Simulation summary

Compound & System & Theory & Remark & Shortest Si(adsorbate)-Ni(surface) bond length [Å] \\
\hline
Si$_{2}$H$_{6}$ on clean NiAl(110) & molecular adsorption, coverage 1.08 nm⁻² & RPBE & partly dissociated, with a bond stretched by over 18% & 2.32 \\
SiH2 adsorbed on bare NiSi(010), in the setting Pnma, whose b is the shortest axis & coverage 0.89 per nm², intact & RPBE & the thin slab distorts; the surface is metastable, as it has a lower form; at best metastable, as a reacted form is lower in r2SCAN+rVV10; a bond of the surface opens & 2.31 \\